First-principles data

A Zn atom (bonded to 5 O; 3.73 Å from the defect) at an O vacancy holding two H (charge +2; as one H on metal and a hydroxyl; the missing O was bonded to 2 Ga and 1 Zn; nearest metals Ga at 1.8 Å, Ga at 1.9 Å, Zn at 2.5 Å, Zn at 3.9 Å and Ga at 3.9 Å) in amorphous InGaZnO4 (a-InGaZnO4) was studied in LAK on r2SCAN geometries (remark: such values missed their lab check; a learned potential made the glass; the sign means little, as η is near 1), where its ⁶⁷Zn C_Q equals 28.9 MHz.